amorphous Ga-Zn oxide (Ga:Zn = 5:1), O vacancy holding one H (charge 0; as H on metal; the missing O was bonded to 3 Ga and 1 Zn; nearest metals Ga at 1.6 Å, Ga at 1.9 Å, Ga at 2.0 Å, Zn at 2.6 Å and Ga at 3.5 Å) | DFT (r2SCAN) (remark: not checked against measurements; a learned potential made the glass; this form is never the stable one in HSE06) | standard deviation of the whole ESR pattern from In, Ga and H hyperfine splittings: 86.2 mT | standard deviation of the whole ESR pattern from In, Ga and H hyperfine splittings (without the nucleus that adds most): 25.4 mT | participation ratio of the spin (as a share of a cell of about 170 atoms): 0.039
H-terminated Ge(111) (one H per surface Ge atom), etch step (*Ge)SiH2F + HCl(g) → *GeH + SiH2ClF(g) (HCl breaking the last Si-Ge back bond), lateral cell size: 1.25 nm² | transition-state theory on r2SCAN+rVV10 (remark: this method missed its lab check on barriers) | log10 of the rate of crossing the barrier in s⁻¹ (from the gas at 1 Torr, per free site, 25 °C): -12.6 | log10 of the rate of crossing the barrier in s⁻¹ (from the gas at 1 Torr, per free site, 250 °C): -6.2 | log10 of the rate of crossing the barrier in s⁻¹ (from the gas at 1 Torr, per free site, 600 °C): -2.7 | log10 of the rate constant of crossing the barrier in s⁻¹ (from the adsorbed state, 25 °C): -6.6 | log10 of the rate constant of crossing the barrier in s⁻¹ (from the adsorbed state, 250 °C): 1.0
hydroxylated beta-Ga<sub>2</sub>O<sub>3</sub> (010) surface with 5.8 terminal and 5.8 bridging OH groups per square nanometre, reaction OH* + N2H4 → NHNH2* + H2O (surface group's replacement), 1.37 nm² simulation cell | RPBE//r2SCAN+rVV10 (remark: not checked against measurements; the barrier may be largely the molecule's release from another site) | activation barrier (from the adsorbed state): 1.09 eV | transition-state energy (relative to the separated reactants): 0.58 eV | reverse barrier (from the adsorbed products): 0.01 eV
Al(C<sub>2</sub>H<sub>5</sub>)<sub>3</sub>* → Al(C<sub>2</sub>H<sub>5</sub>)<sub>2</sub>* + C<sub>2</sub>H<sub>5</sub>* step on a mixed Al/Ni-terminated NiAl(110) slab carrying 1.2 co-adsorbed iPr-amd per nm², 1.64 nm² cell, iPr-amd: N,N'-diisopropylacetamidinate | RPBE//rev-vdW-DF2 (remark: an earlier saddle may be higher; the clean surface's cell may differ in width) | energy of the transition state less that on the clean surface, both relative to the gas: 2.06 eV
the reactant complex of the gas-phase abstraction Pt(CH3)2(CO)2 + Cl → Pt(CH2)(CH3)(CO)2 + HCl, doublet | PBE0-D3(BJ)//ωB97X-D3(BJ) (remark: not checked against measurements) | enthalpy at 298 K relative to the separated reactants: -103.3 kJ/mol
missing Si atom near the SiO<sub>2</sub>/4H-SiC(1-100) interface, 4-fold C-coordinated site in 4H-SiC, 2.1 Å away from interface 2 | hybrid DFT (HSE06) (remark: one site in one model; the defect moves or rebonds away from this site; this method missed its lab check) | isotropic C-13 hyperfine coupling of the atom with the most spin (charge state +1): 98.6 MHz
PdSi [Pnma], unsupported nanowire of diameter 0.64 nm with its axis along [100], made, 12 atoms/cell, cell formula Pd<sub>6</sub>Si<sub>6</sub> | PBEsol on rescaled r2SCAN geometries (remark: not checked against measurements) | excess energy over the bulk crystal (0 K): 0.905 eV/atom | excess energy per nominal surface area (0 K): 1.58 J/m²
amorphous In-Zn-O with In:Zn = 2:1, O atom (bonded to 4 In; 3.04 Å from the defect) at an O vacancy (charge +2; the missing O was bonded to 4 In; nearest metals In at 2.1 Å, In at 2.3 Å, In at 2.5 Å, In at 2.6 Å and In at 3.3 Å) | DFT (r2SCAN) (remark: such values missed their lab check; a learned potential made the glass) | quadrupole coupling C_Q of ¹⁷O: 2.35 MHz | field-gradient asymmetry η: 0.82
gaseous SbF2Cl, name: chlorodifluoroantimony | G0W0@ωB97X-D3(BJ)//ωB97X-D3(BJ) (remark: not checked against measurements) | binding energy of occupied level 2 (counted from the highest, with levels of like energy grouped): 12.5 eV | binding energy of occupied level 3 (counted from the highest, with levels of like energy grouped): 14.5 eV | binding energy of occupied level 4 (counted from the highest, with levels of like energy grouped): 14.7 eV | binding energy of occupied level 5 (counted from the highest, with levels of like energy grouped): 15.1 eV | binding energy of occupied level 6 (counted from the highest, with levels of like energy grouped): 15.7 eV | binding energy of occupied level 7 (counted from the highest, with levels of like energy grouped): 15.9 eV
IrSi [Pnma], F diffusing interstitially, parallel to [010], the direction of highest diffusivity, at equilibrium F replaces one Si and pushes it off its site | RPBE + harmonic transition-state theory on rescaled r2SCAN geometries and vibrations (remark: not checked against measurements; the barrier along one axis is at rougher settings; one hop wasn't confirmed by a DFT saddle, so a barrier may be higher; most of the impurity would be trapped at vacancies, so a measured diffusivity would be lower) | log10 of the diffusivity in m²/s (100 °C): -13.9 | log10 of the diffusivity in m²/s (400 °C): -11.0 | log10 of the diffusivity in m²/s (800 °C): -9.6 | activation energy of diffusion (Arrhenius slope at 400 °C): 0.49 eV | log10 of the diffusion prefactor D0 in m²/s (400 °C): -7.3
Si(001) 2x1 (rest of the surface covered with Cl), reaction Si2Cl6(g) → Si2Cl5* + Cl* (dissociative adsorption) at the two atoms of one dimer (bare Si and bare Si), computational cell spanning 2.36 nm^2 | transition-state theory on HSE06-D3(BJ)//r2SCAN+rVV10 (remark: r2SCAN+rVV10 missed its lab check on barriers) | log10 of the rate constant of crossing the barrier in s⁻¹ (from the adsorbed state, 800 °C): 9.8 | log10 of the rate constant of crossing the barrier in s⁻¹ (from the adsorbed state, 1000 °C): 10.2
an extra H atom in amorphous Ru72B28, in one cell, at the highest saddle of the easiest endless path, with nearby atoms Ru 1.69, Ru 1.70, Ru 1.78 Å away, without zero-point energy | DFT (r2SCAN) (remark: this method missed its lab check on diffusion barriers; for H in metallic glasses such barriers are mostly above the measured ones; a learned potential made the glass) | activation energy of permeation (per atom, from H2 gas): 0.73 eV | activation energy of diffusion: 0.82 eV
GaN, nearest-neighbor O<sub>N</sub>–V<sub>N</sub> pair, charge +1, spin 1/2, about Cs symmetry, nucleus: Ga with 2 N at 1.96 Å and 1 O at 2.10 Å, with the most spin | PBEsol on HSE06 geometries (remark: the isotropic part lacks core polarization) | isotropic ⁶⁹Ga hyperfine coupling a: 1615 MHz | axial ⁶⁹Ga hyperfine coupling b (A∥ = a + 2b): 34.2 MHz
[MoO(OH)<sub>3</sub>(H<sub>2</sub>O)](aq) + C<sub>6</sub>H<sub>6</sub>O<sub>2</sub> ⇌ [MoO(C<sub>6</sub>H<sub>4</sub>O<sub>2</sub>)(OH)(H<sub>2</sub>O)](aq) + 2 H<sub>2</sub>O, ligand, in any protonation state: catecholate | LC-ωPBE-D3(BJ)/SMD//B3LYP-D4 with no outer waters (remark: not checked against measurements, and ωB97M-V/SMD's mean absolute error on binding constants is 9.3 log units) | log10 of the equilibrium constant at 25 °C: 5.4
the aqueous conversion of [Ce(C2H7O7P2)(H2O)7]³⁺ (tricapped trigonal prismatic, singlet, ligand bound by 2 phosphoryl O, protonated at alcohol O and phosphoryl O ×3) to [Ce(C2H7O7P2)(H2O)8]³⁺ (capped square antiprismatic, singlet, ligand bound by 1 phosphoryl O, protonated at alcohol O and phosphoryl O ×3), balanced by liquid water; ligand, in any protonation state: 1-hydroxyethane-1,1-diphosphonate | r2SCAN-D4/SMD//B3LYP-D4 with no outer waters (remark: not checked against measurements) | standard Gibbs energy change at 25 °C: 20.8 kJ/mol
α-cristobalite SiO2(101) with 4.9 single silanols per nm², C atom (in C12H29O4Zr; bonded to H, O and 2 C; C-O 1.40 Å, C-C 1.52 Å; one of 3 alike) of reacted Zr(OiPr)4 (turned into C12H29O4Zr (with H from the slab, on O)), coverage 0.61 per nm² | HSE06 ΔSCF on r2SCAN+rVV10 geometries (remark: its lab check passed, but had no case like this; other products may be lower) | core-level C 1s binding energy (from the vacuum level of the adsorbate-free surface, calibrated to one measured line): 291.42 eV
gaseous SiCl2(py), name: dichloro(pyridine)silicon | binary-encounter-Bethe (BEB) theory on G0W0 levels//ωB97X-D3(BJ) (remark: not checked against measurements) | total electron-impact ionization cross section at 10 eV: 0.533 Å² | total electron-impact ionization cross section at 12 eV: 1.72 Å² | total electron-impact ionization cross section at 15 eV: 4.80 Å² | total electron-impact ionization cross section at 20 eV: 10.1 Å² | total electron-impact ionization cross section at 30 eV: 17.4 Å² | total electron-impact ionization cross section at 50 eV: 23.0 Å²
(0001) surface of β-Si<sub>3</sub>N<sub>4</sub> bearing 6.0 NH<sub>2</sub> and 6.0 NH per square nanometer, band of the bend of NH bonded to two Si (mixed with the antisymmetric Si-N stretch of NH bonded to two Si; the higher in wavenumber of 2 such; 2 modes per cell) at the reacting site after the step Mo(CO)6 → Mo(CO)5* + CO, slab model with a cell area of 1.5 nm² | r2SCAN+rVV10 (remark: not checked against measurements; the product may have lower forms) | infrared intensity (per cell, field normal to the surface): 28 km/mol
cleavage of Al(C<sub>2</sub>H<sub>5</sub>)Cl* into Al(C<sub>2</sub>H<sub>5</sub>)* and Cl* on Al/Cu-terminated η2-CuAl(001) (setting with b shortest and a longest) | harmonic transition-state theory on optB88-vdW//rev-vdW-DF2 (remark: the same calculation in rev-vdW-DF2 missed its lab check on barriers) | log10 of the forward rate constant in s⁻¹ (200 °C): 6.9 | log10 of the forward rate constant in s⁻¹ (300 °C): 7.9 | log10 of the forward rate constant in s⁻¹ (400 °C): 8.6 | log10 of the backward rate constant in s⁻¹ (300 °C, per site at unit coverages): 8.0
clean Cu(100) single-crystal surface, ordered monolayer of the carboxylic acid C12H25NO2 (R-COOH → RCOO* + ½ H2, R = 11-aminoundecyl), molecules packed at 3.94 per nm², 1 to a cell | optB88-vdW on rev-vdW-DF2 geometries (remark: not checked against measurements) | reaction energy per molecule (from the uncoated surface and the gas, negative if favourable): -2.39 eV
TiN(111) with a full NH adlayer extending the nitrogen sublattice, surface N atom (bonded to 2 H and 3 Ti; donating 2 H bonds to N; 0.2 Å above the adsorbate-free surface's top heavy atom) beside adsorbed atomic H, surface concentration Γ = 1.08 nm⁻² | PBEsol ΔSCF on r2SCAN+rVV10 geometries (remark: its lab check passed, but had no case like this; an idealized termination; the hole is probably overscreened in this small cell) | core-level N 1s binding energy (from the Fermi level, calibrated to one measured line): 398.35 eV | core-level N 1s binding-energy shift (relative to the substrate's own line): 0.92 eV
α-Al<sub>2</sub>O<sub>3</sub>, nearest-neighbor La<sub>Al</sub>–Si<sub>Al</sub> pair, charge -1, atom: Si with 3 O at 1.69 to 1.72 Å, part of the defect | DFT (r2SCAN) | Bader charge of Si (ground state): 1.75 e
the reaction Zr(CH3O)(CH3)* → Zr(CH3)* + CH3O* on Al-terminated D023-ZrAl3(110) | r2SCAN+rVV10//rev-vdW-DF2 (remark: this method puts whole depositions too far uphill) | reaction energy (each species adsorbed separately): 0.38 eV
amorphous In-Ga-Zn-O (In:Ga:Zn = 3:2:1), In atom (bonded to 5 O; 3.87 Å from the defect) at interstitial H (charge +1; as a hydroxyl; nearest metals In at 2.6 Å, In at 2.6 Å, Ga at 2.6 Å, Ga at 2.7 Å and In at 3.0 Å) | LAK on r2SCAN geometries (remark: such values missed their lab check, which had only other elements; a learned potential made the glass) | quadrupole coupling C_Q of ¹¹⁵In: 222 MHz
amorphous InGaZnO4 with 6.9 OH per nm², band of the bend of OH bonded to Ga and W (the lower in wavenumber of 2 such; one mode per cell) at the reacting site before the step O-WF5* + H2O → O-WF4(OH)* + HF (earlier: WF6 binds at O-H and loses F as HF), 1.2 nm² cell | rev-vdW-DF2 (remark: such values missed their lab check in r2SCAN+rVV10; one small patch, and a learned potential made the glass) | harmonic wavenumber: 661 cm-1
anatase TiO2 [I41/amd], F on O's site next to Mg on Ti's site, charge 0, spin 1/2, about C2v symmetry, nucleus: O with 3 Ti at 1.92 to 2.00 Å, 2.7 Å from the atom with the most spin, mean of 4 alike | r2SCAN on HSE06 geometries (remark: this charge is never the stable one) | quadrupole coupling eQVzz/h of ¹⁷O: -1.01 MHz | net spin on the atom (in its Voronoi cell): 0.046 electrons
polar orthorhombic (Pca21) HfO2 with Gd on 12.5% of the cation sites, Si on 6.25% of the cation sites and compensating vacancies on 3.12% of the O sites, stress-free, one quasi-random Hf26Gd4Si2O62 cell | r2SCAN+rVV10 (remark: the polar phase is strongly distorted) | mean bond length of Gd: 2.318 Å | mean bond length of Si: 1.660 Å
initially bare Mo(211), after adsorbing 6.2 N per nm², 0.97 nm² cell | r2SCAN+rVV10 (remark: r2SCAN+rVV10's magnetism here may be an artefact; this method missed its lab check on level shifts) | work function: 4.57 eV | change in work function from the unmodified surface: 0.37 eV
hydrogen interstitial (H_i) in amorphous In-Mg oxide with In:Mg = 5:1 | HSE06 (relaxed in HSE06) (remark: a learned potential made the glass; the activation energy is too high, to judge by measurements on In-Ga-Zn oxides) | standard deviation over samples of the long-range migration barrier from the deepest site (charge +1): 0.22 eV
NbN(100) from a bare start, with 5.2 N per nm² substituted, each by 3 Cl, reaction N(surface) + 3/2 Cl2(g) → 3 Cl(surface) + 1/2 N2(g), in-plane supercell area: 0.78 nm2 | RPBE//r2SCAN+rVV10 (remark: not checked against measurements; a rebuilt layer, which a real surface needn't reach; the slab may be too thin) | mean reaction energy (from zero up to this coverage): -3.03 eV
Ir(111), with a quarter layer of O in fcc hollows (2×2), Cl atom (bonded to P; one of 3 alike) of intact adsorbed PCl3, coverage 0.98 per nm² | r2SCAN+rVV10 (remark: at best metastable, as a reacted form is lower) | bond length Cl-P: 2.04 Å | height above the adsorbate-free surface's top heavy atom: 2.1 Å
single Zr adatom on a free-standing pristine 1T-PtS<sub>2</sub> monolayer | r2SCAN+rVV10 (remark: not checked against measurements; may not be converged; at its deepest site the atom has taken the place of one Pt, which it pushed off) | barrier to pass through the sheet from its deepest site: 2.66 eV